compound  symmetry  system  functional  remark  result
monoclinic CaMg2Al2N4  No. 8  -  HSE  -  median optical transition energy E_med 8.618 eV
orthorhombic Al3In2P3Sb2  No. 44  -  PET-OMat-S (machine-learned potential)  -  aggregate compressional wave velocity VP 4.990 km/s; transverse sound velocity vt of the polycrystalline aggregate 2.819 km/s; Debye temperature ΘD from the average sound velocity 313.6 K
orthorhombic Ti2V2GaS8  No. 44  substitutional Zr on the Ti site (Zr_Ti), 1 in 4  r²SCAN  -  density of states within about 0.4 eV of the Fermi energy 0.250 states/eV per atom; degree of spin polarisation around EF 39.38 %; M_tot per cell 9.314 μ_B; maximum local spin moment 1.795 μ_B
Zr3Ta4C7  C2/m  Sc substituting for Zr (site 1 of 2), 1 in 9  GGA-PBEsol  -  substitution energy E_sub 0.09 eV
Heusler Co2MnGa  Fm-3m  Lu substituting for Mn, 1 in 8  GGA-PBEsol  -  substitution energy E_sub 0.22 eV
monoclinic Ti2CoCu3Al2  No. 6  neutral Co-on-Cu antisite defect (Co_Cu) (next to 3 Al, 2 Co, 2 Cu and 2 Ti), 32-atom cell, from the pure elements  GGA-PBEsol  -  ΔEf -0.09 eV
monoclinic Sr2AlBiO6  No. 14  neutral O-site vacancy (V_O) (site 3 of 3), 40-atom cell  GW (G₀W₀@r2SCAN)  -  theoretical largest gap near EF 2.777 eV; theoretical highest occupied to lowest unoccupied eigenvalue gap 2.777 eV
monoclinic Mg4Pd2Sn5  No. 10  -  HSEsol  -  density of states within about 0.4 eV of the Fermi energy 0.325 states/eV per atom
rhombohedral Hf2InN(11-20) slab  No. 160  8.0 Å film  GGA-PBEsol  -  density of states within about 0.2 eV of the Fermi energy 0.675 states/eV per atom
rhombohedral YTaN2(10-10) slab  No. 166  4.6 Å film  r2SCAN+SOC  -  theoretical band gap 0.00 eV
trigonal ZrVAt6  No. 162  neutral Zr-on-At antisite defect (Zr_At), 24-atom cell  MGGAC  -  maximum local spin moment 2.678 μ_B
tetragonal Nb5Ir4Pd(110) slab  No. 123  4.0 Å film  HSE  doubtful: it includes the strain energy of another functional's geometry  E_surf 2.68 J m-2
orthorhombic SnGe3O8  No. 65  substitutional P on the O site (P_O) (site 1 of 3), 1 in 16  LDA  doubtful: the moment doesn't fit the electron count, so bands are partly filled on this k-mesh  M_tot per cell 0.565 μ_B; maximum local spin moment 0.106 μ_B
MnP-type PtSi  -  substitutional Cu on the Pt site (Cu_Pt), 1 in 16  rMS-RPBEl  -  density of states within about 0.4 eV of the Fermi energy 0.258 states/eV per atom
triclinic CrAu8Ag2(001) slab  No. 2  22.7 Å film  optPBE-vdW  not the ground state  work function 5.05 eV
CaMgTi2O6  R3  Cu substituting for Mg, 1 in 4  r²SCAN  -  M_tot per cell 1 μ_B; maximum local spin moment 0.668 μ_B
hexagonal BaLaAu4(11-20) slab  No. 191  4.8 Å film  r2SCAN+SOC  -  theoretical band gap 0.00 eV
tetragonal U2Cu4As5(101) slab  No. 139  11.7 Å film  LDA  -  work function 4.46 eV
Al2B2P3As  P3m1  -  HSE  -  theoretical band gap 0.68 eV
hexagonal Ag2V3S6Te(10-10) slab  No. 189  14.1 Å film  r²SCAN  -  average nearest-neighbor distance ⟨dNN⟩ 2.368 Å; film thickness t from the outermost nuclear positions 13.02 Å; minimum interatomic distance 2.171 Å
cubic CrFeSi(110) slab  No. 216  13.1 Å film  r²SCAN  -  E_surf 3.01 J m-2
hexagonal HfCo6Si6  No. 191  -  r2SCAN+rVV10  -  density of states within about 0.4 eV of the Fermi energy 0.507 states/eV per atom
orthorhombic Sc2AlP3  No. 21  -  PET-OMAD-S (machine-learned potential)  -  E_form -0.77 eV/atom
orthorhombic La5Pd2Ga  No. 69  neutral interstitial Ga (Ga_i), 32-atom cell  GGA-PBEsol  -  density of states within about 0.4 eV of the Fermi energy 1.028 states/eV per atom
monoclinic Sn4Ge4Se5Te3  No. 6  sheet, 2 layers  TPSS  doubtful  ionization energy 4.18 eV
PbTi2SnO6  Amm2  -  r²SCAN  -  E_form -2.55 eV/atom
orthorhombic Nb6Mo5Mn  No. 71  neutral Mn-on-Mo antisite defect (Mn_Mo) (site 1 of 3), 24-atom cell  r²SCAN  -  density of states within about 0.4 eV of the Fermi energy 0.657 states/eV per atom
orthorhombic Cs2CuMnI5Cl  No. 42  -  r²SCAN  -  mean nearest-neighbour distance of I 2.628 Å
B2 MnPd  No. 221  substitutional Si on the Pd site (Si_Pd), 1 in 16  BEEF-vdW  -  density of states within about 0.4 eV of the Fermi energy 0.621 states/eV per atom; M_tot per cell 0.000 μ_B; maximum local spin moment 3.952 μ_B
monoclinic RhSbSe4  No. 12  sheet, 1 layer  HISS+SOC  -  conduction band minimum below the vacuum level 5.04 eV
tetragonal CaPtAl  No. 129  substitutional Hf on the Ca site (Hf_Ca), 1 in 8  HSE  -  density of states within about 0.4 eV of the Fermi energy 0.396 states/eV per atom
trigonal Pt2In3  No. 164  substitutional Ge on the Pt site (Ge_Pt), 1 in 12  SevenNet-l3i5 (machine-learned potential)  -  substitution energy E_sub 1.91 eV